{"formula": "intermetallic Y6InAl5", "sg": "Immm", "xc": "r2SCAN meta-GGA", "calculated band gap Eg [eV]": 0.00}